Simulation summary

* cleavage of chlorine from surface-bound SiCl₃I, with SiCl₂I and Cl both staying adsorbed, on Mo₅Si₃(110) terminated by silicon: rev-vdW-DF2 (remark: DFT didn't follow the whole path) Si-Cl bond length in the transition state (breaking bond) 2.09 Å, modulus of the imaginary harmonic frequency of the transition structure on a rigid slab 48 cm^-1, net Bader charge of the adsorbate at the transition state -0.29 e, zero-point energy correction to the forward activation energy -0.02 eV